[r²SCAN+U] monoclinic gadolinium tungstate: ρ = 7.44 g/cm³, energy above the convex hull of competing phases = -9 meV/atom; vs expt.: density 7470 kg/m³
[DFT (r2SCAN)] Be2NiTi [R-3m]: ρ = 4.80 g/cm³, cohesion energy = 4.58 eV atom⁻¹, density of states at the Fermi energy = 0.59 per eV per atom